Computed values

GaNiTlF6 in P-31c / r²SCAN / net magnetic moment μ 0.00 μ_B/atom
tetragonal VPbO3, (001) in-plane biaxial strain of +2.25% / PBEsol / net magnetic moment μ 0.00 μ_B/atom